Computed values

r²SCAN with the coupling to phonons predicts that InSb2O6 (No. 162) has a Sommerfeld coefficient γ in r2SCAN of 7.33 mJ/(mol K²).
r²SCAN with the coupling to phonons predicts that Ba2PtH6 (No. 225) has a Sommerfeld coefficient γ in r2SCAN of 9.78 mJ/(mol K²).
r²SCAN with the coupling to phonons gives BaOs2P2 (No. 139) a Sommerfeld coefficient γ in r2SCAN of 5.01 mJ/(mol K²).
r²SCAN with the coupling to phonons predicts that ErMoC2 (No. 62) has a Sommerfeld coefficient γ in r2SCAN of 4.57 mJ/(mol K²).